{"compound": "baddeleyite-type hafnium dioxide", "system": "copper interstitial defect complexed with indium incorporated on the hafnium sublattice, charge -1, spin 1/2, about C1 symmetry, nucleus: O with 4 Hf at 2.12 to 2.30 Å, 2.89 Å from the atom with the most spin", "method": "PBEsol on HSE06 geometries", "remark": "this charge is never the stable one", "isotropic ¹⁷O hyperfine coupling a [MHz]": -9.27, "axial ¹⁷O hyperfine coupling b (A∥ = a + 2b) [MHz]": -6.70, "quadrupole coupling eQVzz/h of ¹⁷O [MHz]": -0.40, "net spin on the atom (in its Voronoi cell) [electrons]": 0.060}